Simulation summary

Tl impurity in Ag at 425 °C and +0.7 GPa
functional: LDA
remark: positive pressure is hydrostatic tension
vacancy–solute binding energy: 0.197 eV
exchange barrier E_ex: 0.391 eV
attempt frequency (ν*): 1.51 THz
log10 solute diff. coeff. (cm2/s): -14.21